Computed values

With r2SCAN, we obtain for cotunnite HfO2 (Pnma) an orientationally averaged effective hole mass (harmonic average) of 1.057 m_e.

Calculations on Mg3TeSe2 (Immm) (+1% biaxial strain in the (010) plane) with OFR2 yield an orientationally averaged effective hole mass (harmonic average) of 0.522 m_e, a strain energy of 1.570 meV atom⁻¹ and an average in-plane stress (σxx + σyy)/2 (tensile > 0) of 1.238 GPa.